- PtNiTa [C2/m], superlattice period 2 + 2: DFT-r2SCAN mean Pt–neighbor distance (12 nearest neighbors) 2.810 Å, mean Ni–neighbor distance (12 nearest neighbors) 2.741 Å
- PtIrW2 [P2/m], superlattice period 4 + 4: DFT-r2SCAN mean Pt–neighbor distance (12 nearest neighbors) 2.785 Å, mean Ir–neighbor distance (12 nearest neighbors) 2.770 Å
- CoRhPtW [Ama2], superlattice period 1 + 1: DFT-r2SCAN mean Pt–neighbor distance (12 nearest neighbors) 2.706 Å